Calculated properties

HISS predicts that H interstitial (H_i) near the interface, m-ZrO2(001) on a-SiO2 (site in a-SiO2 at 1.5 Å from interface no. 1, bound to 1 O in the +1 state and to 1 Si in the -1 state) (remark: one site in one model; shallow levels aren't counted; includes a wider rearrangement of the stack; its depth differs with its charge) has a lowest-energy charge state with the Fermi level at the valence-band maximum of monoclinic ZrO2 of 1 e and a lowest-formation-energy charge state for EF at the conduction band edge of m-ZrO2 of -1 e.